{"compound": "3C-CSi", "space_group": "F-43m", "system": "barium incorporated on the carbon sublattice, defects of charge +4 at 1 × 10²⁰ cm⁻³, no scattering by free electrons or holes", "method": "r2SCAN + T-matrix and Boltzmann transport", "remark": "this method missed its lab check on dopants that give free carriers; the defect's scattering is probably a little low", "average rate of phonon scattering by defects at 2 THz from bond-stiffness changes alone [ns⁻¹]": 0.48, "average rate of phonon scattering by defects at 3 THz from bond-stiffness changes alone [ns⁻¹]": 3.5, "average rate of phonon scattering by defects at 4 THz from bond-stiffness changes alone [ns⁻¹]": 32, "average rate of phonon scattering by defects at 6 THz from bond-stiffness changes alone [ns⁻¹]": 90, "average rate of phonon scattering by defects at 8 THz from bond-stiffness changes alone [ns⁻¹]": 170, "average rate of phonon scattering by defects at 12 THz from bond-stiffness changes alone [ns⁻¹]": 200}
{"compound": "zinc blende GeSi", "space_group": "F-43m", "system": "interstitial phosphorus atom, ordered structure, +1 charge state, defect concentration 1×10²⁰ cm⁻³, electron-phonon scattering neglected", "method": "r2SCAN + T-matrix and Boltzmann transport", "remark": "this method missed its lab check on dopants that give free carriers; the real, disordered material conducts heat much less well; rough, as an atom is too loosely held to be harmonic", "average rate of phonon scattering by defects at 0.5 THz from bond-stiffness changes alone [ns⁻¹]": 0.0045, "average rate of phonon scattering by defects at 1 THz from bond-stiffness changes alone [ns⁻¹]": 0.093, "average rate of phonon scattering by defects at 1.5 THz from bond-stiffness changes alone [ns⁻¹]": 5.6, "average rate of phonon scattering by defects at 2 THz from bond-stiffness changes alone [ns⁻¹]": 25, "average rate of phonon scattering by defects at 3 THz from bond-stiffness changes alone [ns⁻¹]": 75, "average rate of phonon scattering by defects at 4 THz from bond-stiffness changes alone [ns⁻¹]": 140}
{"compound": "sapphire (Al2O3)", "system": "interstitial zinc atom, defects of charge +2 at 1 × 10²⁰ cm⁻³, no scattering by free electrons or holes", "method": "HSE06 (partly with r2SCAN force constants) + T-matrix and Boltzmann transport", "remark": "the same calculation in r2SCAN missed its lab check on dopants that give free carriers; the defect's scattering is probably a little low", "average rate of phonon scattering by defects at 2 THz from bond-stiffness changes alone [ns⁻¹]": 1.1, "average rate of phonon scattering by defects at 3 THz from bond-stiffness changes alone [ns⁻¹]": 6.0, "average rate of phonon scattering by defects at 4 THz from bond-stiffness changes alone [ns⁻¹]": 21, "average rate of phonon scattering by defects at 6 THz from bond-stiffness changes alone [ns⁻¹]": 160, "average rate of phonon scattering by defects at 8 THz from bond-stiffness changes alone [ns⁻¹]": 190, "average rate of phonon scattering by defects at 12 THz from bond-stiffness changes alone [ns⁻¹]": 200}
{"compound": "diamond cubic Si", "space_group": "Fd-3m", "system": "interstitial N, neutral, 1 unpaired electron, 1e20 defects/cm³", "method": "r2SCAN + T-matrix and Boltzmann transport", "remark": "this method missed its lab check; leaves out scattering by the defect's spin or reorientation", "average rate of phonon scattering by defects at 1 THz from bond-stiffness changes alone [ns⁻¹]": 0.045, "average rate of phonon scattering by defects at 1.5 THz from bond-stiffness changes alone [ns⁻¹]": 0.26, "average rate of phonon scattering by defects at 2 THz from bond-stiffness changes alone [ns⁻¹]": 1.0, "average rate of phonon scattering by defects at 3 THz from bond-stiffness changes alone [ns⁻¹]": 24, "average rate of phonon scattering by defects at 4 THz from bond-stiffness changes alone [ns⁻¹]": 98, "average rate of phonon scattering by defects at 6 THz from bond-stiffness changes alone [ns⁻¹]": 92}
{"compound": "zinc blende AlP", "space_group": "F-43m", "system": "chlorine incorporated on the phosphorus sublattice, defects of charge +2 at 1 × 10²⁰ cm⁻³, no scattering by free electrons or holes", "method": "PBEsol (partly with r2SCAN force constants) + T-matrix and Boltzmann transport", "remark": "the same calculation in r2SCAN missed its lab check on dopants that give free carriers; the defect's scattering is probably a little low", "average rate of phonon scattering by defects at 1 THz from bond-stiffness changes alone [ns⁻¹]": 0.33, "average rate of phonon scattering by defects at 1.5 THz from bond-stiffness changes alone [ns⁻¹]": 2.2, "average rate of phonon scattering by defects at 2 THz from bond-stiffness changes alone [ns⁻¹]": 12, "average rate of phonon scattering by defects at 3 THz from bond-stiffness changes alone [ns⁻¹]": 100, "average rate of phonon scattering by defects at 4 THz from bond-stiffness changes alone [ns⁻¹]": 43, "average rate of phonon scattering by defects at 6 THz from bond-stiffness changes alone [ns⁻¹]": 48}
{"compound": "GaInO4Zn", "space_group": "R3m", "system": "arsenic incorporated on the gallium sublattice, modeled as ordered, uncharged defects at 1E20/cm³", "method": "PBEsol (partly with r2SCAN force constants) + T-matrix and Boltzmann transport", "remark": "the same calculation in r2SCAN missed its lab check; the real, disordered material conducts heat much less well", "average rate of phonon scattering by defects at 0.5 THz from bond-stiffness changes alone [ns⁻¹]": 0.069, "average rate of phonon scattering by defects at 1 THz from bond-stiffness changes alone [ns⁻¹]": 1.4, "average rate of phonon scattering by defects at 1.5 THz from bond-stiffness changes alone [ns⁻¹]": 13, "average rate of phonon scattering by defects at 2 THz from bond-stiffness changes alone [ns⁻¹]": 110, "average rate of phonon scattering by defects at 3 THz from bond-stiffness changes alone [ns⁻¹]": 73, "average rate of phonon scattering by defects at 4 THz from bond-stiffness changes alone [ns⁻¹]": 52}
{"compound": "GaP", "system": "hafnium incorporated on the gallium sublattice, defects of charge +1 at 1 × 10²⁰ cm⁻³, no scattering by free electrons or holes", "method": "r2SCAN + T-matrix and Boltzmann transport", "remark": "this method missed its lab check on dopants that give free carriers; the defect's scattering is probably a little low", "average rate of phonon scattering by defects at 0.5 THz from bond-stiffness changes alone [ns⁻¹]": 0.024, "average rate of phonon scattering by defects at 1 THz from bond-stiffness changes alone [ns⁻¹]": 0.44, "average rate of phonon scattering by defects at 1.5 THz from bond-stiffness changes alone [ns⁻¹]": 2.9, "average rate of phonon scattering by defects at 2 THz from bond-stiffness changes alone [ns⁻¹]": 14, "average rate of phonon scattering by defects at 3 THz from bond-stiffness changes alone [ns⁻¹]": 59}
{"compound": "MgO", "system": "calcium incorporated on the magnesium sublattice, neutral defects at 1e20 cm⁻³", "method": "r2SCAN + T-matrix and Boltzmann transport", "remark": "this method missed its lab check", "average rate of phonon scattering by defects at 2 THz from bond-stiffness changes alone [ns⁻¹]": 0.11, "average rate of phonon scattering by defects at 3 THz from bond-stiffness changes alone [ns⁻¹]": 0.55, "average rate of phonon scattering by defects at 4 THz from bond-stiffness changes alone [ns⁻¹]": 1.8, "average rate of phonon scattering by defects at 6 THz from bond-stiffness changes alone [ns⁻¹]": 9.6, "average rate of phonon scattering by defects at 8 THz from bond-stiffness changes alone [ns⁻¹]": 42, "average rate of phonon scattering by defects at 12 THz from bond-stiffness changes alone [ns⁻¹]": 130}